Calculated properties

crystal; space group; functional; remark; result
TaVSi2As2; P4mm, No. 99; r²SCAN; -; cell volume per atom 15.2 Å^3/atom
CdSnGeO5; C2/c, No. 15; GGA-PBEsol; doubtful; hole eff. mass (directional harmonic avg.) 3.097 m_e